Simulation summary

missing O atom near the interface of Al2O3 on In0.5Ga0.5As(001) terminated by cations, 5.8 Å into the amorphous Al2O3 from interface 1, the upper cation-terminated (001) face of In0.5Ga0.5As against Al2O3, total charge 0, reaction: the O vacancy + H2 → 2 H on its cations / r²SCAN (remark: one path at one site in one model; the H2 is bound to the site; only H's modes are counted, with one too many at the saddle; not checked against measurements) / ΔE_ZPE‡ (forward, H) -0.042 eV / zero-point vibrational energy (ZPVE) correction to the forward barrier height, deuterium case -0.030 eV / ZPE(transition state) − ZPE(final state) for hydrogen -0.051 eV / zero-point correction to the reverse barrier with deuterium -0.036 eV / ZPE correction to the reaction energy (H) 0.009 eV / reaction-energy shift from zero-point motion for ²H 0.006 eV